Formula & Symmetry & System & Method & Remark & Surface energy [J/m²] \\
\hline
CrLaTeO₆ & P3̄1c & (101̄1) surface & r²SCAN & may be polar & 1.32 \\
NdCsTe₂ & R3̄m & (0001) surface & r²SCAN & - & 0.34 \\
La3Mg4Cd4Hf2Ta3O24 & P1 & (100) surface & r²SCAN & - & 1.32 \\
GdO & P63/mmc & (10-10) surface & r2SCAN+rVV10 & - & 1.40 \\